Si(100)-(2×1):F with one F per dimer atom, etch step (*Si)2(*SiF)SiF + HF(g) → (*Si)(*SiF)SiF2 + *SiH (HF breaking the Si-Si back bond; doped with P; P in place of a subsurface Si, two bonds from the site), cell area 1.18 nm² | r2SCAN+rVV10 (remark: not checked against measurements; a state is metallic, and so sensitive to the k-mesh) | ΔE$_{ads}$ prior to reaction (< 0 when bound) -0.46 eV | reaction energy from separated reactants to product at the most favorable site found -0.82 eV
Si$_{0.5}$Ge$_{0.5}$(100) with Si–OH and Ge–H on every dimer, alternating between the two sides of the row, etch step (*Ge)(*GeH)(*Si)Si(OH) + HBr(g) → (*Ge)(*GeH)(*Si)SiBr + H2O(g) (HBr replacing OH), reactant geometry at Si: r(Si–O) = 1.66, r(Si–Si) = 2.36, r(Si–Ge) = 2.40 and 2.47 Å, scissile bond 1.66 Å, A$_{cell}$ = 1.22 nm² | HSE06-D3(BJ)//r2SCAN+rVV10 (remark: not checked against measurements; one random arrangement of the alloy) | ΔE$_{ads}$ prior to reaction (< 0 when bound) -0.49 eV | E(separated products) − E(separated reactants) -0.45 eV | energy of the adsorbed products relative to the separated reactants -0.81 eV | desorption energy E$_{des}$ of the volatile product 0.36 eV
otherwise hydrogen-terminated 4H-SiC(0001) surface with steps one bilayer high, reaction C3H8(g) → CH(CH3)2* + H* (dissociative adsorption; CH(CH3)2 goes to the Si atom and H to the C atom) at an atom of a step's edge and a top atom bonded to it (bare C and bare Si), 2.62 nm² supercell | RPBE//r2SCAN+rVV10 (remark: not checked against measurements) | adsorption energy of the reactant before it reacts (negative values mean binding) 0.16 eV | energy of reaction, from isolated reactants to product -1.75 eV
hydroxylated monoclinic HfO2(-111), with 2.3 terminal OH and 2.3 bridging OH per nm², reaction O-H* + SiMe3(NEt2) → O-SiMe3* + HNEt2 (first ligand exchange), 1.31 nm² cell | ωB97M-V//r2SCAN+rVV10 (remark: not checked against measurements) | adsorption energy of the reactant before it reacts (negative values mean binding) -1.10 eV | energy of reaction between isolated reactants and isolated products -0.94 eV | reaction energy ΔE, separated reactants → separated products, at the most favorable site found -1.21 eV | reaction energy ΔE, separated reactants → adsorbed products (before desorption) -1.44 eV | desorption energy of the gas-phase product 0.49 eV
α-quartz SiO2(10-10) with 7.6 vicinal silanols per nm², reaction O-H* + HfCl4 → O-HfCl3* + HCl (first ligand exchange), 1.31 nm² cell | RPBE//r2SCAN+rVV10 (remark: not checked against measurements) | adsorption energy of the reactant before it reacts (negative values mean binding) 0.25 eV | energy of reaction between isolated reactants and isolated products 0.44 eV | reaction energy ΔE, separated reactants → separated products, at the most favorable site found 0.62 eV | reaction energy ΔE, separated reactants → adsorbed products (before desorption) 0.78 eV | desorption energy of the gas-phase product -0.34 eV
bare amorphous Al2O3, ligand transfer O* + SO2Cl2 → O-SO2Cl* + Cl*, which hands Cl to a top Al atom (originally bonded to 3 O), 1.11 nm² cell | rev-vdW-DF2//r2SCAN+rVV10 (remark: not checked against measurements; one patch of a glass that a learned potential made) | ΔE$_{ads}$ before reaction (negative if bound) -0.75 eV | reaction energy referenced to the separated reactants -2.31 eV | reaction energy from the separated reactants to the product, at the best site found -2.39 eV
wurtzite-phase ZnO(0001) ALD starting surface with 5.6 bridging hydroxyls (OH) per nm², reaction O-ZnEt* + H2O → O-Zn(OH)* + C2H6 (co-reactant's ligand exchange; following O-H* + ZnEt2 → O-ZnEt* + C2H6; the grafted Zn is bonded to one O and one OH of the surface), 1.08 nm² supercell | RPBE//r2SCAN+rVV10 (remark: not checked against measurements; the polar slab has an unscreened field) | adsorption energy of the reactant before it reacts (negative values mean binding) -0.76 eV | energy of reaction between isolated reactants and isolated products -0.90 eV | reaction energy ΔE, separated reactants → adsorbed products (before desorption) -0.60 eV | desorption energy of the gas-phase product -0.30 eV
pristine (0001) facet of β-phase Si$_{3}$N$_{4}$, etch step CH2F2(g) → CH2F (on 1 N) + F (on 1 Si) (CH2F2 breaking its C-F bond), cell area 1.50 nm² | r2SCAN+rVV10 (remark: not checked against measurements; the surface is metastable, as it has a lower form) | ΔE$_{ads}$ prior to reaction (< 0 when bound) -1.14 eV | ΔE$_{rxn}$ from isolated reactants to product -3.44 eV
a-InGaZnO$_{4}$ with 6.9 OH/nm², reaction O-SnMe(NMe2)2* + H2O → O-SnMe(NMe2)(OH)* + HNMe2 (co-reactant's ligand exchange; following O-H* + SnMe(NMe2)3 → O-SnMe(NMe2)2* + HNMe2; the grafted Sn is bonded to two O of the surface), 1.16 nm² supercell | HSE06-D3(BJ)//r2SCAN+rVV10 (remark: not checked against measurements; one patch of a glass that a learned potential made) | adsorption energy of the reactant before it reacts (negative values mean binding) -0.91 eV | energy of reaction between isolated reactants and isolated products -0.25 eV | reaction energy ΔE, separated reactants → separated products, at the most favorable site found -0.31 eV | reaction energy ΔE, separated reactants → adsorbed products (before desorption) -0.75 eV | desorption energy of the gas-phase product 0.50 eV
bare Rh(111), reaction H2O → OH* + H* (dissociative adsorption), 0.99 nm² cell | RPBE//r2SCAN+rVV10 (remark: not checked against measurements; its electronic state is in doubt; r2SCAN+rVV10's magnetism here may be an artefact) | adsorption energy of the reactant before it reacts (negative values mean binding) -0.06 eV | energy of reaction, from isolated reactants to product 0.15 eV | reaction energy at the most stable site found, from separated reactants to product 0.20 eV
otherwise H-passivated Ge(001)-2×1 surface, reaction PH3(g) → PH2* + H* (dissociative adsorption; PH2 goes to the Ge atom and H to the Sn atom) at the two atoms of one dimer (bare Ge and bare Sn), 2.56 nm² supercell | HSE06-D3(BJ)//r2SCAN+rVV10 with a ωB97M-V cluster correction (remark: not checked against measurements) | adsorption energy of the reactant before it reacts (negative values mean binding) -1.03 eV | energy of reaction, from isolated reactants to product -1.46 eV
otherwise clean InP(001) with the (2×4) mixed-dimer reconstruction, reaction AsH3(g) + Cl* → AsH2* + HCl(g) (exchange with a surface group; the molecule's H atom bonds to the surface group's Cl atom, and the rest of the molecule stays on the surface) at a surface In atom, H on an adjacent P, 2.77 nm² surface cell | HSE06-D3(BJ)//r2SCAN+rVV10 (remark: not checked against measurements) | adsorption energy of the reactant before it reacts (negative values mean binding) -0.66 eV | energy of reaction between isolated reactants and isolated products 0.49 eV | reaction energy ΔE, separated reactants → adsorbed products (before desorption) 0.12 eV | desorption energy of the gas-phase product 0.37 eV
Ge(111):Cl, reaction SiH4(g) + Cl* → SiH3* + HCl(g) (exchange with a surface group; the two bonds swap partners) at a surface Ge atom, 1.25 nm² supercell | r2SCAN+rVV10 (remark: not checked against measurements) | adsorption energy of the reactant before it reacts (negative values mean binding) -0.13 eV | energy of reaction between isolated reactants and isolated products 0.16 eV | reaction energy ΔE, separated reactants → adsorbed products (before desorption) -0.03 eV | desorption energy of the gas-phase product 0.18 eV
bare rutile TiO2(110), etch step COF2(g) → COF (on 1 O) + F (on 1 Ti) (COF2 breaking its C-F bond), 1.15 nm² cell | HSE06-D3(BJ)//r2SCAN+rVV10 (remark: not checked against measurements; sensitive to the slab's thickness) | ΔE$_{ads}$ before reaction (negative if bound) -0.66 eV | reaction energy referenced to the separated reactants -1.79 eV